Calculated properties

Hf3Ru4Si in P4/mmm was studied in r2SCAN, where its theoretical density equals 12.76 g/cm^3, its E_compound − E_competing phases equals 50 meV per atom, its cohesive energy per atom equals 6.92 eV/atom and its density of states at the Fermi level equals 0.07 per eV per atom.
Within r2SCAN, MnScSi in P-62m, #189 is found to have a V/N of 16.5 Å3/atom.